Calculated properties

Formula & Space group & Case & Theory & Remark & Result \\
\hline
Mn$_{4}$Co$_{3}$Ni & P4/mmm & (110) facet, 8.0 Å thick & r²SCAN+rVV10 & doubtful & spin polarisation in the vicinity of the Fermi level 14.26 % \\
Sc4Ru3Fe & I4/mmm & (100) surface, 8.9 Å film & HSE06 & doubtful & spin polarisation in the vicinity of the Fermi level -9.99 % \\
orthorhombic SrCuO$_{2}$ & - & point defect $\mathrm{Mn_{Cu}}$, 1 out of 8 & r²SCAN+rVV10 & doubtful & spin polarisation in the vicinity of the Fermi level 18.47 %; total magnetization of the cell 3.976 μ_B \\
FePtPdNi & I$\bar{4}$m2 & (100) facet, 5.7 Å thick & GGA-PBEsol & doubtful & spin polarisation in the vicinity of the Fermi level -68.47 % \\
Ruddlesden-Popper Sr$_{3}$Fe$_{2}$O$_{7}$ & - & point defect $\mathrm{C_{O}}$ (site 1 of 3), 1 out of 28 & r²SCAN+rVV10 & doubtful & spin polarisation in the vicinity of the Fermi level 10.88 % \\
BaSrFeO$_{4}$ & Cmcm & - & r²SCAN & doubtful & spin polarisation in the vicinity of the Fermi level 21.94 % \\
Sc$_{2}$C & P$\bar{3}$m1 & point defect $\mathrm{Fe_{Sc}}$, 1 out of 18 & r²SCAN & - & spin polarisation in the vicinity of the Fermi level -19.58 %; total magnetization of the cell 1.226 μ_B; largest on-site spin moment 2.884 μ_B \\
EuHg$_{3}$ & P6$_{3}$/mmc & (0001) facet, 7.6 Å thick & r²SCAN & not the ground state & spin polarisation in the vicinity of the Fermi level 26.84 %; largest on-site spin moment 7.067 μ_B \\
FeCo$_{3}$Pd$_{2}$ & P3m1 & (11$\bar{2}$0) facet, 3.9 Å thick & GGA-PBEsol & doubtful & spin polarisation in the vicinity of the Fermi level -68.72 % \\
PtCo3Rh2Al6 & Amm2 & - & GGA-PBEsol & doubtful & spin polarisation in the vicinity of the Fermi level 5.77 % \\
TaVPd$_{6}$ & P4/mmm & point defect $\mathrm{Mo_{V}}$, 1 out of 4 & SOGGA & doubtful: the average over energy may be far from the value at the Fermi level itself, and can even change the other way & spin polarisation in the vicinity of the Fermi level 72.37 % \\
Ba$_{2}$RhCu$_{2}$ & R$\bar{3}$m & point defect $\mathrm{Fe_{Cu}}$, 1 out of 14 & r²SCAN & - & spin polarisation in the vicinity of the Fermi level 1.16 %; largest on-site spin moment 2.979 μ_B \\
TaSnPtS6 & P1 & V substituting for Ta, 1 in 4 & optB88-vdW & - & spin polarisation in the vicinity of the Fermi level 9.70 %; total magnetization of the cell 2.755 μ_B; largest on-site spin moment 1.977 μ_B \\
MoRh$_{2}$Co & I4/mmm & (100) facet, 3.8 Å thick & r²SCAN+rVV10 & doubtful & spin polarisation in the vicinity of the Fermi level 10.62 % \\
Cu3Au-type MnPt$_{3}$ & - & - & HSE06 & doubtful & spin polarisation in the vicinity of the Fermi level 6.81 % \\
CoPtPdNi & I$\bar{4}$m2 & (100) facet, 5.6 Å thick & GGA-PBEsol & doubtful & spin polarisation in the vicinity of the Fermi level -73.32 % \\